DFT results

SiMe3(OMe) adsorbed on 4H-SiC(0001), with one OH on each top Si atom (adsorbed as the whole molecule, 1.02 per square nanometre) was studied in RPBE-D3//r²SCAN+rVV10 (remark: not checked against measurements; an idealized termination), where its E_slab+ads − E_slab − E_ads,free equals -0.47 eV.